First-principles data

- regular Zn atom (as a self-trapping site) near the interface of amorphous Al2O3 on amorphous InGaZn4O7, within a-InGaZn4O7, 0.4 Å beyond interface 2, first shell of 4 O: TASK (remark: one site in one model; shallow levels aren't counted) equilibrium charge state over the entire bandgap of amorphous InGaZn4O7 0.00 e